First-principles data

compound	symmetry	case	functional	remark	result
wz-ZnO:Li,Al with 8.33% Li and 8.33% Al as percentages of all cation sites	-	zero stress, one Zn₄₀Li₄Al₄O₄₈ SQS supercell, coherent switching path through the planar layered-hexagonal structure	DFT-PBEsol	not checked against measurements	barrier height for polarization switching 77.4 meV per formula unit; E_reversed − E_initial (dopants fixed in place) 0.1 meV per formula unit; spontaneous polarization P_s (half the switched charge along c) 85.4 μC cm⁻²
amorphous mixed oxide of indium, gallium and zinc in the atomic proportions 2:1:3	-	O atom (bonded to 4 In; 3.98 Å from the defect) at an O vacancy with one H 3.7 Å away (charge +1; as H on metal; the missing O was bonded to 3 In and 2 Zn; the metals nearest to the vacant site are Zn at 2.2 Å, In at 2.2 Å, In at 2.3 Å, In at 2.5 Å and Zn at 2.5 Å)	DFT (r2SCAN)	such values missed their lab check; a learned potential made the glass	¹⁷O quadrupolar coupling constant C_Q -2.25 MHz; quadrupolar asymmetry parameter η_Q 0.59
initially bare amorphous-phase InGaZnO₄ with 7.7 × 10¹⁴ S atoms/cm² incorporated in place of O	-	reaction O(surface) + H2S(g) → S(surface) + H2O(g), A = 1.16 nm² per surface cell	r2SCAN+rVV10	not checked against measurements; a rebuilt layer, which a real surface needn't reach; one patch of a glass that a learned potential made; the slab may be too thin	mean reaction energy between zero coverage and this coverage -0.99 eV; average reaction energy from 6.0 per nm² to this coverage -0.76 eV
W_Mg-doped MgZnO₂ (Pmc21) at 6.25% site fraction, 1.3×10²¹ W/cm³	-	ordered alloy host, neutral dopants in a periodic supercell, lattice fixed at undoped r2SCAN values, C_s site, without spin-orbit coupling	LAK on r2SCAN geometries	not checked against measurements; another form is close in energy, and other methods may prefer it	theoretical first moment of the lowest majority-spin in-gap impurity band above the VBM 2.28 eV; theoretical bottom of the lowest majority-spin impurity band in the gap, above the valence band edge 2.01 eV; theoretical top of the lowest majority-spin impurity band in the gap above the valence band edge 2.35 eV; occupation of the lowest in-gap majority-spin impurity band 100 %; localisation on the W atom of the lowest majority-spin in-gap impurity band 55 %; share of the lowest majority-spin impurity band in the gap residing on W's neighboring atoms 18 %
polar Pca2_1 Hf₀.₅Zr₀.₅O₂(001) slab between the (110) faces of two tungsten electrodes shorted together	-	8 cation planes thick, ordered alloy, bcc W strained to fit the film, abrupt single-domain model, polarization counted from cubic fluorite, with Nb in place of the metal of the electrode's first plane at its top interface, polarized away from the top interface, at the interface that the polarization points toward	r2SCAN+rVV10	not checked against measurements	film–electrode spacing, measured from the outermost cations to the first electrode plane 2.54 Å; intralayer buckling of the electrode's 1st layer 0.34 Å; Bader charge per unit area of the electrode half nearer the interface -0.19 e/nm²; mean O Bader charge (outermost O sites of the film) -1.26 e; height of the film's outermost O atom relative to its last cation plane 0.88 Å
cubic zinc(II) sulfide	-	tin–vacancy pair moving on the zinc sublattice, path: the lowest for long-range travel, charge 0	DFT (r2SCAN)	a rival form or path lies close; not checked against measurements	lowest principal value of the migration dipole tensor, P_saddle − ⟨P_ground⟩ with the ground state averaged over its orientations (positive when it dilates the lattice) -1.3 eV; ΔP_2 (ΔP_1 ≤ ΔP_2 ≤ ΔP_3), principal values of the saddle-point elastic dipole minus the orientation-averaged ground-state dipole, positive = expansive 3.1 eV; highest principal value of the activation elastic dipole tensor (saddle point minus orientation-averaged ground state, positive for expansion) 4.7 eV
the reaction SiH3N(CH3)2* → SiH2N(CH3)2* + H* on Si-terminated CoSi2(111) precovered with 4.0 (Cp) per nm²	-	1.49 nm² cell	RPBE//rev-vdW-DF2	an adsorbed state may be short-lived; the layer has a lower arrangement that the search missed; the saddle has no imaginary mode on a rigid slab; the layer rearranges into a higher form than its reference, and a lower one may exist; the reactant is unbound in this method, so this means little	activation barrier relative to the adsorbed reactant 1.97 eV
Sr-doped polar orthorhombic (Pca2_1) HfO₂ with Sr on 3.12% of cation sites, compensating vacancies on 1.56% and uncompensated vacancies on 3.12% of the O sites	-	zero pressure, single Hf₃₁SrO₆₁ SQS realization, uniform (no nucleation or domain walls) switching via Pbcm with through-plane O displacement past the cations	r2SCAN+rVV10	-	volume per cation site (TS) 32.25 Å^3; theoretical electronic band gap (at the transition state) 1.6 eV
homogeneous gas reaction in which NbF₅ and BBr₃ swap ligands to yield NbBrF₄ and BBr₂F	-	-	ωB97X-D3(BJ)	-	distance between the Nb and F atoms of the reacting bond in the first reactant 1.87 Å; Nb-F Mayer BO (reacting bond, reactant 1) 0.93; q(Nb) (Hirshfeld, reactant 1) 1.16 e; R_B–Br (reacting bond in reactant 2) 1.89 Å; Mayer bond order of the reacting B-Br bond in the second reactant 1.38; Hirshfeld charge of the boron atom in the second reactant 0.09 e
hydroxylated anatase TiO₂(001), with 4.7 terminal OH per nm²	-	etch step *Ti + *OH + HCl(g) → *Ti-Cl + H2O(g) (HCl turning OH into H2O), A = 1.28 nm² per surface cell	HSE06-D3(BJ)//r2SCAN+rVV10	not checked against measurements	E_ads of the reactant prior to reaction (more negative = stronger binding) -0.54 eV; overall reaction energy, separated reactants to separated products 1.35 eV; energy of reaction from the isolated reactants to the adsorbed products, without desorption -0.39 eV
B-Nb2O5	C2/c	interstitial W	DFT (r2SCAN)	-	d_NN(W–O) at q = +2 1.94 Å; d_NN(W–O) at q = 0 2.02 Å
gaseous Ni(dmap)	-	name: (1-dimethylamino-2-propoxo)nickel	G0W0@ωB97X-D3(BJ)//ωB97X-D3(BJ)	not checked against measurements	IE of occupied level 25, numbered from the top with degenerate levels merged 16.8 eV; IE of occupied level 26, numbered from the top with degenerate levels merged 16.9 eV; IE of occupied level 27, numbered from the top with degenerate levels merged 18.4 eV; IE of occupied level 28, numbered from the top with degenerate levels merged 20.4 eV; IE of occupied level 29, numbered from the top with degenerate levels merged 22.4 eV; IE of occupied level 30, numbered from the top with degenerate levels merged 23.6 eV
hexagonal lanthanum(III) oxide	P-3m1, #164	substitutional germanium on the lanthanum site adjacent to the oxygen self-interstitial, charge +2, spin 1/2, about C1 symmetry, nucleus: La with 8 O at 2.31 to 3.20 Å, 2.58 Å from the atom with the most spin	r2SCAN on HSE06 geometries	-	∫(ρ↑ − ρ↓) dV over the atom's Voronoi cell -0.003 electrons
AlN(10-10) with NH₂ and H coadsorbed one per site on all first-layer Al and N atoms respectively	-	band of the antisymmetric N-H stretch of NH2 bonded to Hf (2 modes per cell) at the reacting site after the step N-H* + N-Hf(NH2)3* → (N)2Hf(NH2)2* + NH3 (earlier: HfCl4 binds at N-H and loses Cl as HCl, then NH3 replaces the grafted group's Cl with NH2, releasing HCl (three times)), A_cell = 0.9 nm²	rev-vdW-DF2	not checked against measurements; the product may have lower forms	infrared band strength per cell for out-of-plane polarisation 4.9 km/mol
ordered PbZr₀.₅Ti₀.₅O₃	R3m, #160	substitutional manganese on the titanium site	DFT (r2SCAN)	-	number of unpaired electrons (q = 0) 3; number of unpaired electrons (q = -1) 4; number of unpaired electrons (q = -2) 5; m_loc(Mn), q = 0, PAW-sphere projection 2.79 Bohr magnetons; m_loc(Mn), q = -1, PAW-sphere projection 3.67 Bohr magnetons; m_loc(Mn), q = -2, PAW-sphere projection 4.45 Bohr magnetons
SiO₂(101) surface in the α-cristobalite phase with a silanol number of 4.9 OH/nm² (single silanols)	-	etch step (*CH2)2(*O)SiF + CH3F(g) → (*CH2)2SiF2 + *OCH3 (CH3F breaking the Si-O back bond; CH2 in place of two of the site's O neighbours), 1.63 nm² slab model	HSE06-D3(BJ)//r2SCAN+rVV10	-	theoretical E_g of the thin slab before reaction, surface states included 7.11 eV; E_HOMO (slab, before reaction, vs. vacuum) -8.38 eV; lowest unoccupied level of the slab relative to the vacuum level before reaction -1.28 eV; theoretical gap between the highest occupied and lowest unoccupied levels of the thin slab, surface states included, after the step and loss of any gaseous product 7.05 eV; highest occupied orbital energy ε_HOMO of the slab relative to E_vac (post-step, any volatile product removed) -8.34 eV; lowest unoccupied orbital energy ε_LUMO of the slab relative to E_vac (post-step, any volatile product removed) -1.29 eV
theta-aluminium oxide	-	substitutional gallium on the aluminum site adjacent to substitutional hafnium on the aluminum site, charge 0, spin 1/2, on the Al site with 4 O at a mean 1.77 Å and the Al site with 6 O at a mean 1.93 Å, about C1 symmetry, nucleus: Hf with 6 O at 2.02 to 2.25 Å, part of the defect and with the most spin	DD-PBE0 on HSE06 geometries	this charge is never the stable one	∫(ρ↑ − ρ↓) dV over the atom's Voronoi cell 0.332 electrons
SiO₂ on polar 4H-SiC surfaces	-	Si atom (bonded to 3 O at 1.64 to 1.66 Å and 1 Si at 2.49 Å; 1.3 Å from the defect's centre; 4.6 Å into the amorphous SiO2 from the interface at the C face (000-1) of 4H-SiC) at an O vacancy (charge 0; 4.3 Å into the amorphous SiO2 from the interface at the C face (000-1) of 4H-SiC) in a stack	hybrid DFT (HSE06)	one small model of the interface	ground-state intrinsic atomic orbital charge q_IAO of Si 1.35 e
ordered Ga₀.₈₇₅Al₀.₁₂₅As	F-43m, #216	substitutional barium on the gallium site, site 24g of an ordered alloy, 4 As neighbours, ⟨d⟩ = 2.46 Å	DD-RSH-CAM	this method missed its lab check	highest thermodynamically stable charge state 1 e; lower limit of the stable charge states -1 e
4H-carborundum	P6₃mc, #186	substitutional scandium on the silicon site adjacent to a carbon vacancy, hk pair with h on the C sublattice and k on the Si sublattice, net magnetic moment 1 μB when the charge is 0 and 0 μB when it is -1	HISS	the spin is unsure; such barriers missed their lab check, and real ones can be far lower	classical electron-capture energy barrier from the crossing of the configuration-coordinate curves, initial charge 0 0.50 eV; Marcus barrier for conduction-band electron capture by the 0 charge state 0.35 eV; classical thermal barrier for hole capture from the 1D configuration-coordinate model, starting charge state -1 2.20 eV; Marcus barrier for hole capture in charge state -1 1.99 eV
surface reaction CH₃(a) → CH₂(a) + H(a) on Ir(211) with CH₃ preadsorbed at 8.2 nm⁻²	-	lateral cell area: 1.09 nm²	optB88-vdW//rev-vdW-DF2	the same calculation in rev-vdW-DF2 missed its lab check on clean surfaces' barriers; the barrier may be too high, as the path starts above the reactants' lowest state	activation barrier relative to the adsorbed reactant 0.64 eV; change in transition-state energy from the clean surface, with both energies relative to the gas 1.67 eV
hafnium orthosilicate	I4₁/amd, #141	substitutional niobium on the silicon site	DFT (r2SCAN)	-	d_NN(Nb–O) at q = -4 1.98 Å; Nb dopant offset from the lattice site at q = -4 0.46 Å; d_NN(Nb–O) at q = -5 2.02 Å; Nb dopant offset from the lattice site at q = -5 0.52 Å
m-hafnium dioxide	-	substitutional carbon on the oxygen site adjacent to substitutional tantalum on the hafnium site, charge +2, spin 1/2, on the O site with 3 Hf at a mean 2.08 Å, about C1 symmetry, nucleus: Hf with 6 O at 2.06 to 2.24 Å and 1 C at 2.28 Å, 2.28 Å from the atom with the most spin	DD-PBE0 on HSE06 geometries	-	∫(ρ↑ − ρ↓) dV over the atom's Voronoi cell 0.007 electrons
exit-channel complex of the gas-phase WH₂Cl₃ + AlH₃ → WH₃Cl₂ + AlH₂Cl ligand exchange	-	spin doublet	ωB97X-D3(BJ) (ωB97X-V for some structures)	a structure keeps a stray imaginary mode	entropy difference ΔS vs. free reactants (298 K, 1 bar) -156.5 J/(mol K)
vanadium mononitride	P-6m2, #187	neutral nitrogen vacancy	optB86b-vdW on r2SCAN geometries	not checked against measurements; may not be converged with the cell's size	formation energy relative to N₂ 3.89 eV
molybdenum monophosphide	P-6m2, #187	vacancy-assisted zinc migration, P-site species + V_P pair, chemical-potential range cut off by elemental precipitation or spontaneous vacancies, stability against other compounds not imposed	PBEsol on r2SCAN geometries	the same calculation in r2SCAN missed its lab check; diffusion in real samples may be far faster	activation energy of diffusion with equilibrium vacancies, Mo-rich 3.63 eV; activation energy of diffusion with equilibrium vacancies, P-rich 5.16 eV
rutile stannic oxide	-	substitutional gallium on the tin site, BTE-RTA, T = 300 K, q = +1, n_def = 1e20 cm⁻³, carrier-phonon scattering not included	r2SCAN + T-matrix and Boltzmann transport	this method missed its lab check on dopants that give free carriers; the defect's scattering is probably a little low	frequency below which phonons contribute 50% of κ_L 2.5 THz; phonon MFP Λ at κ_cum/κ_L = 50% 59 nm
diffusion of the pair of substitutional Cu and a vacancy on Ta sites along the (0001) twin boundary in WC-type TaN	-	-	RPBE	not checked against measurements; not relaxed in its magnetic state	E_segr vs the same defect in bulk TaN (<0 = bound) -1.35 eV
gas-phase conversion of SiCl(CH₃)₃ to CH₃Si(CH₃)₂PH₂ via protonolysis by PH₃ with release of HCl	-	-	ωB97X-D3(BJ)	-	entropy of the singlet transition state for step 1 of 2 relative to the separated reactants at 298 K and 1 bar -153.9 J/(mol K); zero-point energy contribution to the transition-state enthalpy relative to the separated reactants (singlet pathway, step 1 of 2) 8.6 kJ/mol
amorphous mixed oxide of indium, gallium and zinc in the atomic proportions 5:1:6	-	Ga atom (bonded to 4 O; 2.77 Å from the defect) at interstitial H (charge -1; as a hydroxyl; nearest metals Zn at 2.6 Å, In at 2.7 Å, Ga at 2.8 Å, In at 2.9 Å and In at 2.9 Å)	DFT (r2SCAN)	such values missed their lab check; a learned potential made the glass; it may ionize in a larger cell; metals trap two of the electrons, and in HSE06 such forms are almost never as stable as charge +1	quadrupole interaction constant C_Q of the ⁷¹Ga nucleus 13.7 MHz; quadrupolar asymmetry parameter η_Q 0.76
zinc-blende GaAs	F-43m	S on As's site next to a vacancy of As, net spin 0 μB at charge 0 and 1 μB at charge -1	hybrid DFT (HSE06)	the same atoms are lower as another defect; it has rearranged away from the named sites; such energies were too low in their lab check	vertical photoionisation energy for electron release from charge state -1 1.03 eV; vertical transition energy for radiative hole capture, initial charge state -1 0.32 eV
hydroxylated (0001) slab of wurtzite ZnO (bridging OH: 5.6 nm⁻²)	-	O atom (in CHO2; bonded to C, and to Zn of the surface; one of 2 alike) of the adsorbed product of the step OH* + HCOOH → O2CH* + H2O, at a coverage of 0.92/nm²	HSE06 ΔSCF on r2SCAN+rVV10 geometries	not checked against measurements; the slab has an unscreened polarization field; the product may have lower forms	O 1s binding energy shift relative to O bonded to C in gas-phase HCOOH -3.30 eV